Simulation summary

[r²SCAN] PtAg3 (space group Pm-3m): a-axis length = 4.052 Å, D_calc = 12.95 g/cm^3, mean NN distance = 2.865 Å, mean interatomic distance between silver and its 12 nearest neighbouring atoms = 2.865 Å
[r²SCAN] TaWMo4 (space group Cmmm), biaxially strained by -2% in the (010) plane: a-axis length = 4.398 Å, unit-cell parameter b = 9.678 Å, unit-cell parameter c = 4.396 Å, D_calc = 13.29 g/cm^3, mean NN distance = 2.713 Å, minimum distance from Mo to its nearest neighbors = 2.699 Å